DFT-r2SCAN run on Sb₂OF₈ (C2/c, #15) finished: high-frequency dielectric constant ε_∞ (r2SCAN) = 2.41
DFT-r2SCAN run on triclinic CaSi₂O₅ finished: high-frequency dielectric constant ε_∞ (r2SCAN) = 3.05
DFT-r2SCAN run on MgHfN₂ (I4₁/amd, #141) finished: high-frequency dielectric constant ε_∞ (r2SCAN) = 7.44
DFT-r2SCAN run on double perovskite Ba₂YSbO₆ finished: high-frequency dielectric constant ε_∞ (r2SCAN) = 3.95
DFT-r2SCAN run on LaAsS (Pnma) finished: high-frequency dielectric constant ε_∞ (r2SCAN) = 11.66
DFT-r2SCAN run on beta-SbBr₃ finished: high-frequency dielectric constant ε_∞ (r2SCAN) = 4.33
DFT-r2SCAN run on YScO₂(O₂) (Cm, #8) finished: high-frequency dielectric constant ε_∞ (r2SCAN) = 4.19
DFT-r2SCAN run on MgB9N (R-3m) finished: high-frequency dielectric constant ε_∞ (r2SCAN) = 6.92